Computed values

Calculations on Au on Si's site next to C on Si's site in diamond cubic Si (space group Fd-3m) (charge -1, spin 1, about C3v symmetry, nucleus: Au with 1 C at 2.26 Å and 3 Si at 2.46 to 2.47 Å, part of the defect and with the most spin) with DD-PBE0 on HSE06 geometries yield a spin density integrated over the atom's Voronoi cell of 0.358 electrons.
With DFT (r2SCAN), we obtain for a Zn atom (bonded to 4 O; 3.90 Å from the defect) at an O vacancy holding one H (charge -1; as H on metal; the missing O was bonded to 1 Ga and 2 Zn; nearest metals Zn at 1.8 Å, Zn at 2.5 Å, Ga at 2.7 Å, Zn at 3.4 Å and Ga at 3.8 Å) in low-density amorphous InGaZnO4 (5.53 g/cm³) (remark: such values missed their lab check; a learned potential made the glass; metals trap two of the electrons, and in HSE06 such forms are almost never as stable as charge +1) a ⁶⁷Zn quadrupole coupling C_Q (eQV_zz/h) of -18.3 MHz and a quadrupole asymmetry parameter η of 0.69.
Calculations on the reaction O-H* + Ru(EtCp)(NC4H4) → O-Ru(NC4H4)* + EtCpH (Ru(EtCp)(NC4H4) = (ethylcyclopentadienyl)(pyrrolyl)ruthenium) on amorphous WO3 with 4.1 OH per nm² (a model of tungsten's native oxide) (1.46 nm² cell, gas at 10 Pa) with transition-state theory on HSE06-D3(BJ)//r2SCAN+rVV10 (remark: r2SCAN+rVV10 missed its lab check on sticking probabilities; a lower path may exist; one patch of a glass that a learned potential made; with estimated vibrations) yield a log10 of net reaction events per site per second at 150 °C, disregarding competing reactions of -13.4, a log10 of net reaction events per site per second at 250 °C, disregarding competing reactions of -8.2, a log10 of net reaction events per site per second at 350 °C, disregarding competing reactions of -6.4 and a log10 of net reaction events per site per second at 450 °C, disregarding competing reactions of -5.2.
Calculations on N replacing O (N_O) in m-HfO2 (on the O site with 3 Hf neighbours at a mean 2.08 Å, net spin 1 μB at charge +2 and 0 μB at charge +1, in a metastable form at charge +1) with r2SCAN + one-dimensional multiphonon theory with HSE06 coupling (remark: it has rearranged away from the named sites; one charge is never the lowest (negative U); other routes probably dominate; such values missed their lab check badly, and real capture can be far faster) yield a direct NMP electron capture cross section, 300 K, charge state +2 of 5.6e-24 cm².